First-principles data

Q: What does r2SCAN+U give for Na2InMoF8 in Cmmm?
A: The electron effective mass m* is 0.77 m₀.